Formula & Case & Functional & Remark & Average initial-state O 1s BE shift vs. the same atoms in the defect-free cell [eV] \\
\hline
amorphous InGaZnO$_{4}$ quenched at 3 K/ps & 16 O atoms (those within 4 Å of the defect) at an O vacancy holding one H (charge -1; as H on metal; the missing O was bonded to 3 In; nearest metals In at 1.9 Å, In at 1.9 Å, In at 2.0 Å, Zn at 2.9 Å and Ga at 3.5 Å) & r2SCAN & not checked against measurements; a learned potential made the glass; metals trap two of the electrons, and in HSE06 such forms are almost never as stable as charge +1; includes a lasting rearrangement of the glass; without the cell's charged background, about 0.2 eV higher per unit of positive charge & -0.08 \\